gaseous Si(SiH3)Cl2⁻, singlet, anion of: dichloro(silyl)silicon | ωB97X-D3(BJ) | Hirshfeld charge on the central Si atom: -0.14 e | Hirshfeld charge on the silyl ligand: -0.27 e | Hirshfeld charge on each Cl atom: -0.29 e
gaseous SiCl2(OSiH3)⁻, singlet, anion of: dichloro(siloxo)silicon | ωB97X-D3(BJ) | Hirshfeld charge on the central Si atom: 0.03 e | least positive Hirshfeld charge on one Cl atom: -0.33 e | most positive Hirshfeld charge on one Cl atom: -0.31 e | Hirshfeld charge on the siloxo ligand: -0.39 e
gaseous SiMe2(OSiH3)⁺, singlet, cation of: dimethyl(siloxo)silicon | ωB97X-D3(BJ) | Hirshfeld charge on the central Si atom: 0.76 e | Hirshfeld charge on each methyl ligand: 0.10 e | Hirshfeld charge on the siloxo ligand: 0.03 e